Be3Al2Si6O18 (P6/mcc): theory against experiment

Shear modulus: calculated: r2SCAN+D3 79 GPa; rVV10 71.7 GPa; r2SCAN meta-GGA 79 GPa; revPBE+D3 72.3 GPa; r2SCANh 80.8 GPa; GGA-PBE 72.2 GPa; SCAN 80.2 GPa; HSE06 hybrid DFT 78.8 GPa; PBE0 78.9 GPa; HSEsol 79 GPa; optB88-vdW 73.1 GPa; GGA-PBEsol 72.3 GPa; PBE+D3 72.6 GPa; DFT-LDA 74.5 GPa | measured: 78.76 GPa (beryl, single crystal, 298 K, sample of density 2.724 g/cm3, Hill average from single-crystal elastic constants, ultrasonic pulse)